Calculated properties

- monoclinic SSc2Se2 [C2/m]: r2SCAN+rVV10 enthalpy of formation -2.05 eV/atom
- PuGa4 [Imma]: DFT (r2SCAN) enthalpy of formation -0.38 eV/atom
- orthorhombic As2NbNi [Pnma]: DFT (r2SCAN) enthalpy of formation -0.55 eV/atom
- cubic TeTh [Pm-3m]: r2SCAN+rVV10 enthalpy of formation -1.28 eV/atom
- orthorhombic Co2GaSm2 [Immm]: DFT (PBEsol) enthalpy of formation -0.34 eV/atom
- orthorhombic Lu5Pt4 [Pnma]: DFT (r2SCAN) enthalpy of formation -1.27 eV/atom
- tetragonal Fe5Ga3Ge2 [P4/mmm]: DFT (r2SCAN) enthalpy of formation 0.08 eV/atom
- orthorhombic BiInTi6 [Amm2]: DFT (PBEsol) enthalpy of formation -0.17 eV/atom
- orthorhombic GeTe4Zr [Cmc21]: r2SCAN+rVV10 enthalpy of formation -0.60 eV/atom
- ZnAlPS [Pmm2]: DFT (r2SCAN) enthalpy of formation -0.83 eV/atom
- monoclinic B4Cr3Ta2 [P21/c]: DFT (r2SCAN) enthalpy of formation -0.61 eV/atom
- tetragonal Cd3HgTe4 [I-42m]: r2SCAN+rVV10 enthalpy of formation -0.42 eV/atom
- monoclinic BFH2Mg3O5 [Pm]: DFT (r2SCAN) enthalpy of formation -2.59 eV/atom
- tetragonal Ba2BrFeO3 [P4/nmm]: r2SCAN+U+rVV10 enthalpy of formation -2.52 eV/atom
- hexagonal Co3Lu2Ru [P63/mmc]: DFT (r2SCAN) enthalpy of formation -0.26 eV/atom
- zincblende BiGa: r2SCAN+D4 enthalpy of formation 0.00 eV/atom